Calculated properties

Q: What does PBEsol give for CdGaPSe [R3m, No. 160]?
A: The calculated band gap E<sub>g</sub> is 0.6 eV.

Q: What does HSE06 give for Mg2BiN [R-3m]?
A: The calculated band gap E<sub>g</sub> is 0.0 eV.

Q: What does r2SCAN+SOC give for Hf2AlSi2 [Immm] (+1.6% biaxial strain in the (010) plane)?
A: The calculated band gap E<sub>g</sub> is 0.0 eV.

Task: estimate the r2SCAN-L result for ordered Mg<sub>0.5</sub>Cd<sub>0.25</sub>Zn<sub>0.25</sub>O [Cm, No. 8].
Answer: calculated band gap E<sub>g</sub> 1.6 eV